Ag5Pb2O6 (space group P-31m), neutral Pb vacancy, 26-atom cell, from the pure elements by r2SCAN → defect formation enthalpy ΔHf 5.93 eV
TaW3 (space group Fm-3m), neutral W vacancy (next to 4 Ta and 4 W), 32-atom cell, Ta-rich by PBE (remark: doubtful: it includes the strain energy of another functional's geometry) → defect formation enthalpy ΔHf 3.50 eV
Al4As2PSb (space group P-42m), neutral As_P defect, pure-element reservoirs, 64-atom supercell by r2SCAN → defect formation enthalpy ΔHf 0.12 eV
Zn2SSe (space group P3m1), neutral S vacancy (site 1 of 2), 32-atom cell, from the pure elements by r2SCAN+rVV10 → defect formation enthalpy ΔHf 4.28 eV